Calculated properties

Crystal, Space group, experiment, Theory, Formation energy [eV per atom]
Sn3Ta2NbSe3S3, "P63, no. 173", -, r2SCAN+rVV10, -0.74
Ca2CoNi3Si4, "P-4m2, no. 115", -, r²SCAN, -0.63
AgTaMoS4, "P2/m, no. 10", -, r2SCAN+rVV10, -0.94
Bi12AuTa3O28, "P1, no. 1", -, HSE, -1.47
HgMnTeO6, P312, -, r²SCAN, -1.26
BaCaMgTe3, "Cmcm, no. 63", -, r2SCAN+rVV10, -1.67
Zr4Pt4In3Te, "P-43m, no. 215", -, r²SCAN, -0.98
lithium nitrate (LiNO3), "P4332, no. 212", LiNO3 (R-3c): formation enthalpy = -481.6 kJ/mol (298 K), r2SCAN+rVV10, -1.01
LiCuAl2S4, "Pc, no. 7", -, r²SCAN, -1.22
molybdenum trioxide (MoO3), "P-421c, no. 114", "MoO3 (orthorhombic MoO3 type, Pnma): formation enthalpy = -180.3 kcal/mol (298 K)", r2SCAN+U, -1.90
magnesium tantalate (MgTa2O6), "Pbcn, no. 60", -, r²SCAN, -3.15
KBaTaNb4O9, "P4mm, no. 99", -, r²SCAN, -2.72
ordered Cs0.5Li0.5BC7, "P-6m2, no. 187", -, r²SCAN, -0.12
Cs10Ge4Te3, "R3m, no. 160", -, r2SCAN+rVV10, -0.79
In14CrGe6S28, "P-1, no. 2", -, r2SCANh, -0.60
Sc3HfN4, R-3m, -, r²SCAN, -2.16
strontium pyrotantalate (Sr2Ta2O7), "Fd-3m, no. 227", -, r²SCAN, -3.27
Mg10Zn10W6ON24Te, "P3, no. 143", -, r²SCAN, -0.78
Ca5Ga6V4O24, "I4122, no. 98", -, HSE, -2.51
ordered CuGa0.5Al0.5O2, "P-3m1, no. 164", -, HSE, -1.80
BiZn6Al6Ir5O24, P-3m1, -, r²SCAN, -1.84
Lu5Pd2Cu, "I4/mcm, no. 140", -, r²SCAN, -0.51
PrN2, "C2/c, no. 15", -, r²SCAN, -0.87
Ni3GeSe2, P63/mmc, -, r²SCAN, -0.23
NiGe(BO3)2, "R-3, no. 148", -, r2SCAN+U, -2.17
Y13HfGe7Se7, "R3, no. 146", -, HSE, -1.53
K2Y3Cu4Sn4, "R-3m, no. 166", -, r2SCAN+rVV10, -0.47
Rb3LiHf11Te24, "P-1, no. 2", -, r2SCAN+rVV10, -1.02
Ba2LaFe3O8, "P4/mmm, no. 123", -, r²SCAN, -2.51
Co2NiGe7, "I4/mmm, no. 139", -, r²SCAN, 0.06
Zn8FeGa3O9N3, P1, -, r²SCAN, -1.32
ordered MoTe1.5S0.5, "P63/mmc, no. 194", -, r2SCAN+rVV10, -0.46